| Formula | Space group | Theory | Remark | Formation energy [eV per atom] |
|---|---|---|---|---|
| NaHgSc2Te4 | P4/mmm | DFT (PBEsol) | - | -0.82 |
| Na5NiSN2 | P4/mmm | DFT (r2SCAN) | doubtful: it includes the strain energy of another functional's geometry | -0.37 |
| Cs2BaPbBr6 | P4/mmm, #123 | PBE+D3 | - | -1.92 |
| PbMgS2 | P3m1, #156 | DFT (PBE) | - | -0.86 |